First-principles data

## V2Co3Ni3 [Pmmm]
PET-OMat-S (machine-learned potential) results
lowest optical phonon frequency at Γ (imaginary shown as negative): 153.6 cm⁻¹

## trigonal MgHfF₆ [P-31c]
SevenNet-0 (machine-learned potential) results
lowest optical phonon frequency at Γ (imaginary shown as negative): 76.00 cm⁻¹

## manganese metagermanate ilmenite, -0.5% isotropic strain within the (0001) plane
DFT (PBEsol) results
net magnetization: 0.0 μB/atom

## triclinic Cs₂CaSnO₄ [P-1], P-1 ordered phase
HSE06 hybrid DFT results
volume: 17 Å^3/atom

## cubic Co₇Cu [Fm-3m], lattice fixed to that of Pd₇Cu
WC results
DOS within ~0.2 eV of E_F: 1.588 states/eV per atom
spin polarisation near the Fermi level: -77.07 %
largest local spin magnetic moment μ_spin: 1.875 μ_B

## tetragonal Y₂Cu₄Sb₅ [I4/mmm]
DFT-LDA results
remark: doubtful: it includes the strain energy of another functional's geometry
ΔH_f: -0.4 eV/atom

## tetragonal K₃ScF₆ [I4/m]
HSE06 hybrid DFT results
calculated density: 2.594 g/cm^3
average nearest-neighbour interatomic distance: 2.216 Å
cell length a: 6.239 Å
lattice constant c: 9.087 Å
Sc-site bond length averaged over the 6 nearest neighbours: 2.018 Å

## orthorhombic KAgO₂ [Pmmm]
HSE12 results
calculated min. direct gap: 3.333 eV

## tetragonal MoWSi₄ [P4/nmm], -1% isotropic strain within the (001) plane
HSE06 hybrid DFT results
DOS within ~0.4 eV of E_F: 0.053 states/eV per atom

## orthorhombic PbAg₂GeO₄ [I222], under an applied pressure of 12 GPa
HSE06 hybrid DFT results
remark: doubtful
m_e*: 0.65 m_e

## Sb2CrO2S3 [I4/mmm], spins alternating (110) planes
HISS results
calculated bandgap: 0.0 eV

## rhombohedral Ti₃Nb₂V₂N₇ [R3m], +1.5% isotropic strain within the (0001) plane
PET-MAD-S 1.6 (machine-learned potential) results
volume: 10 Å^3/atom